Calculations on a sheet of PtS2 with GGA-PBE (remark: without LO-TO splitting) yield a highest phonon wavenumber at q = 0 (without LO–TO splitting) of 323 cm⁻¹.
With GGA-PBEsol, we obtain for CaH12O6Br2 [P321] (remark: without LO-TO splitting) a highest phonon wavenumber at q = 0 (without LO–TO splitting) of 3514 cm⁻¹.